Relaxed structures from a DFT study of interstitial He at the coherent twin boundary on (111) in Pt (Fm-3m)

They can include metastable forms and reference structures, such as a clean host or a free molecule. Learned potentials proposed many of the starting structures, and made any amorphous part.

A guest at one site (HePt192), relaxed in r2SCAN:
193
Lattice="8.3613 -4.8274 0 0 9.6548 0 0 0 36.4897" pbc="T T T"
Pt 5.578 -3.218 2.251
Pt 1.399 -0.804 2.251
Pt 4.186 -0.804 2.251
Pt 6.972 -0.802 2.251
Pt 0.004 1.61 2.253
Pt 2.792 1.609 2.251
Pt 5.578 1.61 2.25
Pt 1.397 4.025 2.251
Pt 4.183 4.023 2.252
Pt 6.971 4.024 2.251
Pt 0.004 6.44 2.251
Pt 2.791 6.438 2.25
Pt 6.972 -4.022 4.521
Pt 2.791 -1.608 4.521
Pt 5.579 -1.608 4.52
Pt 1.398 0.806 4.521
Pt 4.185 0.806 4.521
Pt 6.972 0.806 4.521
Pt 0.004 3.22 4.521
Pt 2.791 3.219 4.52
Pt 5.578 3.219 4.521
Pt 1.398 5.633 4.521
Pt 4.185 5.633 4.521
Pt 0.004 8.047 4.52
Pt 4.185 -2.413 6.788
Pt 6.972 -2.412 6.788
Pt 0.004 0.001 6.788
Pt 2.791 0.001 6.788
Pt 5.579 0.001 6.788
Pt 1.398 2.415 6.788
Pt 4.185 2.415 6.788
Pt 6.972 2.415 6.788
Pt 0.004 4.828 6.788
Pt 2.791 4.829 6.788
Pt 5.579 4.829 6.788
Pt 1.398 7.242 6.788
Pt 5.579 -3.217 9.085
Pt 1.398 -0.803 9.085
Pt 4.184 -0.803 9.085
Pt 6.972 -0.803 9.085
Pt 0.004 1.61 9.085
Pt 2.791 1.611 9.085
Pt 5.579 1.61 9.085
Pt 1.398 4.024 9.085
Pt 4.186 4.025 9.085
Pt 6.972 4.024 9.085
Pt 0.004 6.437 9.085
Pt 2.791 6.438 9.085
Pt 4.185 -2.412 11.381
Pt 6.972 -2.412 11.382
Pt 0.004 0.001 11.382
Pt 2.791 0.001 11.382
Pt 5.579 0.001 11.381
Pt 1.398 2.415 11.382
Pt 4.185 2.415 11.381
Pt 6.972 2.415 11.381
Pt 0.004 4.828 11.382
Pt 2.791 4.829 11.381
Pt 5.579 4.829 11.382
Pt 1.398 7.243 11.381
Pt 6.972 -4.022 13.648
Pt 2.792 -1.608 13.648
Pt 5.579 -1.608 13.649
Pt 1.398 0.806 13.648
Pt 4.185 0.806 13.648
Pt 6.972 0.806 13.648
Pt 0.005 3.22 13.648
Pt 2.791 3.219 13.649
Pt 5.579 3.22 13.648
Pt 1.398 5.633 13.648
Pt 4.185 5.633 13.648
Pt 0.005 8.048 13.649
Pt 5.578 -3.218 15.919
Pt 1.399 -0.803 15.918
Pt 4.187 -0.804 15.918
Pt 6.973 -0.802 15.918
Pt 0.005 1.61 15.916
Pt 2.792 1.61 15.918
Pt 5.579 1.61 15.919
Pt 1.398 4.025 15.918
Pt 4.184 4.023 15.918
Pt 6.971 4.024 15.919
Pt 0.005 6.44 15.918
Pt 2.792 6.438 15.919
Pt 4.186 -2.412 18.191
Pt 6.974 -2.413 18.19
Pt 0.004 0.003 18.19
Pt 2.791 0.002 18.189
Pt 5.579 0 18.191
Pt 1.396 2.414 18.19
Pt 4.184 2.415 18.191
Pt 6.973 2.416 18.191
Pt 0.004 4.828 18.189
Pt 2.791 4.828 18.191
Pt 5.579 4.829 18.189
Pt 1.397 7.243 18.191
Pt 6.975 -4.02 20.468
Pt 2.792 -1.608 20.459
Pt 5.579 -1.608 20.46
Pt 1.395 0.807 20.468
Pt 4.185 0.805 20.459
Pt 6.972 0.806 20.459
Pt 0.004 3.216 20.468
Pt 2.791 3.219 20.46
Pt 5.578 3.219 20.459
Pt 1.398 5.634 20.459
Pt 4.185 5.633 20.459
Pt 0.004 8.048 20.46
Pt 5.579 -3.215 22.728
Pt 1.396 -0.804 22.728
Pt 4.188 -0.805 22.729
Pt 6.971 -0.805 22.728
Pt 2.79 1.612 22.728
Pt 5.578 1.61 22.738
Pt 1.399 4.022 22.728
Pt 4.181 4.022 22.729
Pt 6.974 4.024 22.728
Pt 0.004 6.441 22.729
Pt 2.791 6.438 22.738
Pt 0.004 1.61 22.765
Pt 6.989 -2.423 25.035
Pt 0.004 0.021 25.035
Pt 2.829 -0.021 24.973
Pt 5.615 -0.013 25.01
Pt 1.38 2.405 25.035
Pt 4.154 2.389 25.01
Pt 6.965 2.454 25.01
Pt 2.754 4.814 25.01
Pt 5.54 4.806 24.974
Pt 0.004 4.873 24.973
Pt 4.215 7.217 25.01
Pt 1.404 7.281 25.01
Pt 2.983 -1.695 27.329
Pt 5.728 -1.695 27.329
Pt 1.741 0.606 27.329
Pt 4.355 0.682 27.329
Pt 6.992 1.015 27.329
He 0.004 1.61 27.329
Pt 2.64 3.132 27.33
Pt 5.386 3.133 27.33
Pt 0.003 3.617 27.329
Pt 6.627 5.434 27.33
Pt 4.014 5.51 27.33
Pt 1.376 5.842 27.329
Pt 0.003 8.221 27.329
Pt 6.989 -2.423 29.623
Pt 0.003 0.021 29.623
Pt 5.615 -0.013 29.648
Pt 1.38 2.404 29.624
Pt 4.154 2.389 29.648
Pt 6.965 2.454 29.648
Pt 2.753 4.814 29.648
Pt 4.215 7.217 29.648
Pt 1.404 7.281 29.648
Pt 2.829 -0.021 29.685
Pt 5.539 4.806 29.686
Pt 0.003 4.872 29.685
Pt 5.578 -3.216 31.931
Pt 1.395 -0.804 31.931
Pt 4.187 -0.806 31.93
Pt 6.97 -0.805 31.931
Pt 0.004 1.61 31.894
Pt 2.79 1.612 31.931
Pt 5.578 1.61 31.921
Pt 1.398 4.022 31.931
Pt 4.181 4.022 31.93
Pt 6.973 4.023 31.931
Pt 0.004 6.441 31.93
Pt 2.791 6.437 31.921
Pt 6.974 -4.02 34.191
Pt 2.791 -1.608 34.2
Pt 5.579 -1.609 34.199
Pt 1.395 0.807 34.191
Pt 4.185 0.805 34.2
Pt 6.972 0.806 34.2
Pt 0.004 3.216 34.191
Pt 2.79 3.219 34.199
Pt 5.578 3.219 34.2
Pt 1.397 5.633 34.2
Pt 4.184 5.633 34.2
Pt 0.004 8.048 34.199
Pt 4.186 -2.412 36.468
Pt 6.974 -2.414 36.469
Pt 0.004 0.003 36.469
Pt 2.79 0.001 36.47
Pt 5.579 0 36.468
Pt 1.396 2.414 36.469
Pt 4.184 2.415 36.468
Pt 6.972 2.415 36.468
Pt 0.004 4.828 36.47
Pt 2.791 4.827 36.468
Pt 5.579 4.829 36.47
Pt 1.397 7.243 36.468

A guest at one site (HePt192), relaxed in r2SCAN:
193
Lattice="8.3613 -4.8274 0 0 9.6548 0 0 0 36.4897" pbc="T T T"
Pt 5.577 -3.217 2.251
Pt 1.398 -0.804 2.253
Pt 4.184 -0.804 2.253
Pt 6.971 -0.803 2.251
Pt 0.002 1.611 2.25
Pt 2.791 1.609 2.253
Pt 5.581 1.611 2.25
Pt 1.397 4.023 2.251
Pt 4.185 4.023 2.251
Pt 6.973 4.024 2.251
Pt 0.005 6.437 2.251
Pt 2.791 6.435 2.25
Pt 6.972 -4.022 4.518
Pt 2.791 -1.609 4.517
Pt 5.578 -1.608 4.518
Pt 1.397 0.806 4.517
Pt 4.185 0.806 4.517
Pt 6.972 0.805 4.518
Pt 0.004 3.219 4.518
Pt 2.791 3.219 4.518
Pt 5.578 3.219 4.518
Pt 1.397 5.633 4.518
Pt 4.185 5.633 4.518
Pt 0.004 8.046 4.518
Pt 4.184 -2.414 6.78
Pt 6.971 -2.412 6.782
Pt 0.003 0.002 6.78
Pt 2.791 0.001 6.779
Pt 5.579 0.002 6.78
Pt 1.396 2.415 6.78
Pt 4.185 2.415 6.78
Pt 6.972 2.415 6.782
Pt 0.004 4.828 6.782
Pt 2.791 4.827 6.782
Pt 5.578 4.828 6.782
Pt 1.397 7.241 6.78
Pt 5.578 -3.217 9.077
Pt 1.397 -0.803 9.07
Pt 4.184 -0.804 9.07
Pt 6.971 -0.804 9.077
Pt 0.004 1.61 9.073
Pt 2.791 1.61 9.07
Pt 5.577 1.61 9.073
Pt 1.398 4.024 9.077
Pt 4.184 4.024 9.077
Pt 6.971 4.023 9.077
Pt 0.003 6.438 9.077
Pt 2.791 6.438 9.073
Pt 4.186 -2.413 11.366
Pt 6.974 -2.414 11.372
Pt 0.002 0 11.366
Pt 2.791 0.001 11.358
Pt 5.579 0 11.366
Pt 1.398 2.417 11.366
Pt 4.184 2.417 11.366
Pt 6.969 2.413 11.372
Pt 0.004 4.828 11.373
Pt 2.791 4.831 11.372
Pt 5.578 4.828 11.373
Pt 1.395 7.242 11.366
Pt 6.973 -4.024 13.636
Pt 2.791 -1.607 13.62
Pt 5.581 -1.61 13.632
Pt 1.398 0.805 13.62
Pt 4.184 0.805 13.62
Pt 6.97 0.803 13.636
Pt 0.006 3.219 13.636
Pt 2.791 3.223 13.632
Pt 5.575 3.219 13.636
Pt 1.396 5.635 13.636
Pt 4.186 5.635 13.636
Pt 0.001 8.045 13.632
Pt 5.583 -3.22 15.906
Pt 1.394 -0.806 15.884
Pt 4.188 -0.806 15.883
Pt 6.976 -0.807 15.906
Pt 0.007 1.608 15.896
Pt 2.791 1.614 15.884
Pt 5.575 1.608 15.896
Pt 8.36 1.608 15.907
Pt 1.398 4.029 15.907
Pt 4.184 4.029 15.907
Pt 6.967 4.02 15.907
Pt 2.791 6.44 15.896
Pt 2.791 0.001 18.127
Pt 4.195 -2.414 18.159
Pt 6.987 -2.422 18.181
Pt 5.584 -0.007 18.159
Pt 1.402 2.423 18.159
Pt 4.181 2.423 18.159
Pt 6.957 2.406 18.181
Pt 0.004 4.828 18.189
Pt 2.791 4.845 18.181
Pt 5.578 4.828 18.189
Pt 8.36 4.82 18.159
Pt 1.388 7.241 18.159
Pt 2.792 -1.612 20.385
Pt 5.615 -1.629 20.432
Pt 1.395 0.807 20.385
Pt 4.188 0.807 20.385
Pt 8.33 3.198 20.432
Pt 2.792 3.26 20.432
Pt 6.96 0.788 20.464
Pt 0.026 3.216 20.464
Pt 5.558 3.216 20.464
Pt 6.985 5.616 20.464
Pt 1.39 5.652 20.464
Pt 4.194 5.652 20.464
Pt 4.233 -0.831 22.595
Pt 2.792 1.664 22.595
Pt 1.351 8.823 22.595
Pt 0.023 1.599 22.735
Pt 5.56 1.599 22.735
Pt 2.792 6.459 22.735
Pt 5.594 -3.225 22.75
Pt 6.986 -0.814 22.75
Pt 8.351 1.602 22.75
Pt 1.4 4.04 22.75
Pt 4.184 4.04 22.75
Pt 6.959 4.014 22.75
Pt 2.792 0.001 24.63
Pt 4.159 -2.395 25.028
Pt 6.95 -2.4 25.015
Pt 0.034 0.015 25.028
Pt 5.55 0.015 25.028
Pt 1.401 2.382 25.028
Pt 4.183 2.381 25.028
Pt 6.995 2.427 25.015
Pt 0.005 4.828 25.018
Pt 2.792 4.802 25.015
Pt 5.579 4.828 25.018
Pt 1.426 7.26 25.028
He 2.794 -0.001 26.563
Pt 6.799 -3.894 27.335
Pt 5.431 -1.524 27.337
Pt 8.168 -1.523 27.335
Pt 7.148 0.933 27.335
Pt 2.793 3.047 27.337
Pt 5.779 3.305 27.335
Pt 1.424 5.416 27.335
Pt 4.162 5.416 27.335
Pt 0.154 8.131 27.337
Pt 1.071 0.994 27.453
Pt 4.515 0.995 27.453
Pt 2.793 7.665 27.453
Pt 2.792 0 29.512
Pt 4.201 -2.42 29.688
Pt 6.972 -2.413 29.661
Pt 5.592 -0.01 29.688
Pt 1.401 2.43 29.688
Pt 4.184 2.43 29.688
Pt 6.974 2.414 29.661
Pt 0.005 4.828 29.67
Pt 2.792 4.827 29.661
Pt 5.579 4.827 29.67
Pt 8.354 4.817 29.688
Pt 1.384 7.235 29.688
Pt 5.579 -3.214 31.934
Pt 1.415 -0.795 31.931
Pt 4.169 -0.795 31.931
Pt 6.969 -0.806 31.934
Pt 0.006 1.609 31.944
Pt 2.792 1.59 31.931
Pt 5.579 1.609 31.944
Pt 1.402 4.021 31.934
Pt 4.182 4.021 31.934
Pt 6.977 4.021 31.934
Pt 0.005 6.441 31.934
Pt 2.792 6.437 31.944
Pt 6.972 -4.025 34.203
Pt 2.792 -1.609 34.206
Pt 5.581 -1.61 34.204
Pt 1.398 0.805 34.206
Pt 4.185 0.805 34.206
Pt 6.973 0.803 34.203
Pt 0.006 3.22 34.203
Pt 2.792 3.221 34.204
Pt 5.577 3.22 34.203
Pt 1.396 5.633 34.203
Pt 4.187 5.633 34.203
Pt 0.003 8.045 34.204
Pt 4.185 -2.412 36.474
Pt 6.973 -2.413 36.471
Pt 0.006 0 36.474
Pt 2.792 0.001 36.472
Pt 5.577 0 36.474
Pt 1.399 2.413 36.474
Pt 4.184 2.413 36.474
Pt 6.972 2.414 36.471
Pt 0.004 4.828 36.472
Pt 2.792 4.829 36.471
Pt 5.579 4.828 36.472
Pt 1.398 7.243 36.474

A guest at one site (HePt192), relaxed in r2SCAN:
193
Lattice="8.3613 -4.8274 0 0 9.6548 0 0 0 36.4897" pbc="T T T"
Pt 5.56 -3.208 2.221
Pt 8.341 -3.21 2.184
Pt 1.392 -0.802 2.194
Pt 4.193 -0.788 2.184
Pt 6.966 -0.802 2.218
Pt 2.804 1.617 2.184
Pt 5.586 1.619 2.222
Pt 1.392 4.01 2.222
Pt 4.179 4.025 2.218
Pt 6.952 4.039 2.184
Pt 0.003 6.42 2.184
Pt 2.781 6.42 2.184
Pt 2.82 -1.626 4.408
Pt 1.392 0.845 4.408
Pt 8.327 3.202 4.409
Pt 6.962 -4.018 4.494
Pt 5.563 -1.589 4.496
Pt 8.35 -1.625 4.495
Pt 4.184 0.809 4.495
Pt 6.988 0.807 4.496
Pt 2.797 3.202 4.496
Pt 5.584 3.238 4.496
Pt 1.393 5.629 4.495
Pt 4.159 5.634 4.495
He 1.396 -0.803 6.064
Pt 4.076 -2.351 6.759
Pt 6.851 -2.352 6.791
Pt 5.686 0.072 6.791
Pt 1.394 2.293 6.759
Pt 4.298 2.476 6.791
Pt 7.074 2.476 6.759
Pt 0.007 4.697 6.791
Pt 2.782 4.697 6.791
Pt 5.464 4.9 6.791
Pt 8.105 -4.678 6.884
Pt 3.046 0.15 6.886
Pt 1.394 6.945 6.885
Pt 1.395 -0.804 8.954
Pt 5.598 -3.231 9.105
Pt 4.194 -0.833 9.138
Pt 6.97 -0.805 9.134
Pt 0.021 1.633 9.137
Pt 2.771 1.634 9.138
Pt 5.554 1.597 9.106
Pt 8.333 1.613 9.138
Pt 1.396 4.049 9.106
Pt 4.183 4.023 9.134
Pt 6.959 3.995 9.137
Pt 2.819 6.441 9.137
Pt 4.196 -2.421 11.417
Pt 6.975 -2.417 11.421
Pt 0.015 -0.007 11.391
Pt 2.777 -0.007 11.392
Pt 5.571 -0.002 11.422
Pt 1.396 2.429 11.417
Pt 4.178 2.411 11.422
Pt 6.957 2.406 11.417
Pt 0.003 4.833 11.422
Pt 2.789 4.833 11.422
Pt 5.582 4.826 11.421
Pt 1.396 7.256 11.391
Pt 6.974 -4.024 13.68
Pt 2.788 -1.608 13.668
Pt 5.577 -1.61 13.684
Pt 1.396 0.803 13.668
Pt 4.18 0.803 13.68
Pt 6.969 0.805 13.684
Pt 0.003 3.219 13.684
Pt 2.788 3.219 13.684
Pt 5.576 3.217 13.684
Pt 1.396 5.636 13.68
Pt 4.184 5.633 13.684
Pt 0.004 8.047 13.668
Pt 1.396 -0.804 15.94
Pt 4.181 -0.804 15.946
Pt 0.004 1.608 15.946
Pt 2.788 1.608 15.946
Pt 6.972 4.023 15.946
Pt 0.003 6.439 15.946
Pt 2.789 6.439 15.946
Pt 5.577 -3.218 15.95
Pt 6.97 -0.804 15.952
Pt 5.576 1.609 15.95
Pt 1.396 4.024 15.95
Pt 4.183 4.023 15.952
Pt 4.184 -2.414 18.218
Pt 6.97 -2.413 18.22
Pt 0.002 0.001 18.215
Pt 2.789 0.001 18.215
Pt 5.576 0 18.22
Pt 1.395 2.416 18.218
Pt 4.182 2.414 18.22
Pt 6.969 2.414 18.218
Pt 0.002 4.829 18.22
Pt 2.789 4.829 18.22
Pt 5.577 4.828 18.22
Pt 1.395 7.242 18.215
Pt 6.97 -4.022 20.489
Pt 2.789 -1.608 20.486
Pt 5.576 -1.609 20.49
Pt 1.395 0.806 20.486
Pt 4.181 0.805 20.489
Pt 6.969 0.806 20.49
Pt 0.002 3.22 20.49
Pt 2.788 3.22 20.49
Pt 5.575 3.219 20.49
Pt 1.395 5.634 20.489
Pt 4.183 5.633 20.49
Pt 0.001 8.047 20.486
Pt 5.576 -3.217 22.759
Pt 1.394 -0.803 22.756
Pt 4.181 -0.803 22.757
Pt 6.969 -0.803 22.759
Pt 0.001 1.611 22.757
Pt 2.788 1.611 22.757
Pt 5.575 1.61 22.759
Pt 1.394 4.025 22.759
Pt 4.181 4.024 22.759
Pt 6.969 4.024 22.757
Pt 0.001 6.438 22.757
Pt 2.788 6.438 22.757
Pt 4.181 -2.412 25.024
Pt 6.968 -2.412 25.024
Pt 0 0.002 25.022
Pt 2.788 0.002 25.022
Pt 5.574 0.002 25.024
Pt 1.394 2.416 25.024
Pt 4.18 2.416 25.024
Pt 6.967 2.415 25.024
Pt 0 4.83 25.024
Pt 2.788 4.83 25.024
Pt 5.574 4.829 25.024
Pt 1.394 7.243 25.022
Pt 6.967 -4.02 27.318
Pt 2.786 -1.607 27.317
Pt 5.573 -1.606 27.321
Pt 8.36 -1.607 27.321
Pt 1.393 0.807 27.317
Pt 4.18 0.807 27.319
Pt 6.967 0.807 27.321
Pt 2.787 3.22 27.321
Pt 5.574 3.221 27.321
Pt 1.393 5.634 27.318
Pt 4.18 5.634 27.321
Pt -0.001 8.048 27.317
Pt 8.36 -4.825 29.612
Pt 4.179 -2.411 29.615
Pt 6.966 -2.411 29.616
Pt 2.786 0.003 29.612
Pt 5.573 0.003 29.616
Pt 8.36 0.003 29.616
Pt 1.392 2.416 29.615
Pt 4.18 2.417 29.616
Pt 6.967 2.417 29.615
Pt 2.786 4.83 29.616
Pt 5.573 4.83 29.616
Pt 1.392 7.244 29.612
Pt 5.57 -3.214 31.882
Pt 8.358 -3.215 31.88
Pt 1.392 -0.802 31.875
Pt 4.18 -0.8 31.88
Pt 6.966 -0.802 31.885
Pt 2.787 1.612 31.88
Pt 5.575 1.614 31.882
Pt 8.36 1.611 31.88
Pt 1.392 4.023 31.882
Pt 4.179 4.026 31.885
Pt 6.965 4.027 31.88
Pt 2.785 6.438 31.88
Pt 6.965 -4.019 34.148
Pt 2.785 -1.606 34.143
Pt 1.392 0.807 34.143
Pt 4.18 0.808 34.148
Pt 8.36 3.221 34.143
Pt 1.392 5.633 34.148
Pt 5.572 -1.606 34.154
Pt 8.359 -1.606 34.154
Pt 6.966 0.808 34.154
Pt 2.785 3.221 34.154
Pt 5.572 3.221 34.154
Pt 4.179 5.635 34.154
Pt 8.36 -4.825 36.413
Pt 4.176 -2.409 36.417
Pt 6.958 -2.41 36.424
Pt 2.784 0.002 36.413
Pt 5.577 0.009 36.424
Pt 1.392 2.413 36.417
Pt 4.187 2.417 36.424
Pt 6.969 2.418 36.418
Pt 0.001 4.823 36.424
Pt 2.782 4.823 36.424
Pt 5.568 4.836 36.424
Pt 1.392 7.245 36.413

A guest at one site (HePt192), relaxed in r2SCAN:
193
Lattice="8.3613 -4.8274 0 0 9.6548 0 0 0 36.4897" pbc="T T T"
Pt 7.087 -2.481 0.007
He 1.06 0.998 1.105
Pt 4.166 -0.795 2.25
Pt 5.627 1.641 2.245
Pt 1.387 3.933 2.221
Pt 4.211 4.017 2.239
Pt 7.044 4.075 2.221
Pt 0.021 6.415 2.239
Pt 2.787 6.377 2.245
Pt 6.93 -0.75 2.266
Pt 2.891 1.628 2.304
Pt 5.509 6.444 2.266
Pt 1.431 8.753 2.304
Pt 8.16 -3.101 2.52
Pt 1.395 0.805 4.511
Pt 4.205 0.797 4.549
Pt 6.971 0.844 4.546
Pt 2.764 3.214 4.538
Pt 5.563 3.223 4.519
Pt 8.355 3.243 4.538
Pt 1.385 5.641 4.519
Pt 4.15 5.611 4.546
Pt 2.807 8.03 4.549
Pt 5.57 -1.605 4.553
Pt 8.339 -1.543 4.638
Pt 6.901 5.62 4.638
Pt 0.004 0.013 6.826
Pt 2.784 0.003 6.803
Pt 5.572 0.01 6.817
Pt 8.354 0.029 6.83
Pt 1.386 2.405 6.826
Pt 4.167 2.414 6.805
Pt 6.958 2.441 6.807
Pt 2.759 4.824 6.807
Pt 5.546 4.821 6.83
Pt 4.172 7.239 6.817
Pt 1.388 7.255 6.805
Pt 6.952 -2.403 6.86
Pt 5.562 -3.212 9.125
Pt 8.355 -3.213 9.131
Pt 1.387 -0.799 9.111
Pt 4.172 -0.799 9.113
Pt 6.957 -0.795 9.125
Pt 2.781 1.614 9.111
Pt 5.566 1.617 9.106
Pt 8.353 1.62 9.107
Pt 1.384 4.03 9.118
Pt 4.168 4.027 9.107
Pt 6.958 4.029 9.118
Pt 2.777 6.442 9.106
Pt 4.172 -2.408 11.41
Pt 6.961 -2.408 11.418
Pt 2.779 0.006 11.407
Pt 5.566 0.006 11.41
Pt 8.356 0.006 11.411
Pt 1.39 2.42 11.412
Pt 4.176 2.419 11.406
Pt 6.961 2.416 11.408
Pt 2.783 4.834 11.408
Pt 5.568 4.831 11.411
Pt 8.355 4.83 11.412
Pt 1.387 7.245 11.406
Pt 6.964 -4.02 13.678
Pt 2.783 -1.605 13.673
Pt 5.571 -1.606 13.678
Pt 8.358 -1.605 13.678
Pt 1.39 0.808 13.675
Pt 4.176 0.808 13.673
Pt 6.963 0.808 13.674
Pt 2.783 3.223 13.673
Pt 5.569 3.221 13.674
Pt 8.357 3.221 13.673
Pt 1.39 5.637 13.674
Pt 4.177 5.636 13.674
Pt 5.572 -3.216 15.945
Pt 8.359 -3.216 15.945
Pt 1.391 -0.802 15.942
Pt 4.178 -0.802 15.943
Pt 6.966 -0.802 15.945
Pt 2.785 1.612 15.942
Pt 5.572 1.611 15.943
Pt 8.359 1.612 15.942
Pt 1.392 4.026 15.943
Pt 4.178 4.025 15.942
Pt 6.965 4.025 15.943
Pt 2.785 6.44 15.943
Pt 4.181 -2.412 18.214
Pt 6.968 -2.413 18.215
Pt 0 0.001 18.213
Pt 2.787 0.001 18.213
Pt 5.574 0.001 18.214
Pt 1.394 2.415 18.213
Pt 4.18 2.415 18.213
Pt 6.968 2.414 18.212
Pt 0 4.829 18.213
Pt 2.788 4.829 18.212
Pt 5.574 4.828 18.213
Pt 1.394 7.243 18.213
Pt 6.97 -4.023 20.484
Pt 2.789 -1.609 20.483
Pt 5.576 -1.609 20.484
Pt 1.396 0.805 20.483
Pt 4.183 0.804 20.483
Pt 6.97 0.805 20.484
Pt 0.002 3.218 20.484
Pt 2.789 3.218 20.482
Pt 5.576 3.218 20.482
Pt 1.396 5.632 20.482
Pt 4.183 5.632 20.484
Pt 0.002 8.046 20.482
Pt 1.398 4.022 22.75
Pt 6.972 4.021 22.75
Pt 5.578 -3.219 22.753
Pt 1.398 -0.806 22.751
Pt 4.185 -0.806 22.753
Pt 6.972 -0.805 22.753
Pt 0.004 1.608 22.751
Pt 2.791 1.608 22.751
Pt 5.579 1.607 22.751
Pt 4.185 4.021 22.751
Pt 0.005 6.435 22.751
Pt 2.792 6.436 22.751
Pt 4.187 -2.416 25.019
Pt 6.972 -2.415 25.016
Pt 0.006 -0.002 25.014
Pt 2.794 -0.003 25.017
Pt 5.58 -0.003 25.019
Pt 1.4 2.411 25.014
Pt 4.188 2.411 25.015
Pt 6.974 2.411 25.015
Pt 0.006 4.825 25.016
Pt 2.794 4.825 25.015
Pt 5.581 4.825 25.016
Pt 1.401 7.238 25.015
Pt 6.978 -4.025 27.309
Pt 2.795 -1.613 27.314
Pt 5.581 -1.612 27.318
Pt 1.404 0.8 27.31
Pt 4.189 0.802 27.314
Pt 6.976 0.801 27.314
Pt 0.008 3.212 27.309
Pt 2.796 3.214 27.308
Pt 5.584 3.216 27.308
Pt 1.402 5.627 27.308
Pt 4.189 5.629 27.314
Pt 0.009 8.042 27.308
Pt 4.191 -2.416 29.618
Pt 6.98 -2.419 29.607
Pt 0.013 -0.008 29.598
Pt 2.802 -0.007 29.61
Pt 5.583 -0.006 29.618
Pt 1.408 2.408 29.598
Pt 4.192 2.411 29.605
Pt 6.974 2.406 29.602
Pt 0.007 4.821 29.605
Pt 2.798 4.827 29.602
Pt 5.584 4.826 29.605
Pt 1.403 7.235 29.605
Pt 5.59 -3.212 31.879
Pt 1.41 -0.809 31.873
Pt 4.188 -0.808 31.894
Pt 6.972 -0.82 31.879
Pt 0.028 1.595 31.862
Pt 2.8 1.6 31.873
Pt 5.582 1.605 31.88
Pt 1.408 4.016 31.854
Pt 4.206 4.028 31.863
Pt 6.982 4.016 31.854
Pt 0.009 6.414 31.863
Pt 2.796 6.434 31.88
Pt 6.973 -4.019 34.112
Pt 6.968 0.771 34.149
Pt 0.001 3.213 34.112
Pt 2.852 3.251 34.085
Pt 4.211 5.65 34.149
Pt 0.005 7.975 34.085
Pt 5.589 -1.617 34.185
Pt 1.413 0.795 34.173
Pt 4.196 0.806 34.16
Pt 5.601 3.213 34.152
Pt 1.412 5.613 34.152
Pt 2.794 8.033 34.16
Pt 1.479 2.581 36.27
Pt 8.26 4.671 36.27
Pt 2.842 -0.03 36.415
Pt 6.939 2.344 36.435
Pt 4.178 2.399 36.444
Pt 0.012 4.835 36.444
Pt 5.575 4.815 36.444
Pt 2.834 4.889 36.435
Pt 1.406 7.252 36.444
Pt 4.232 -2.417 36.456
Pt 5.604 -0.041 36.456
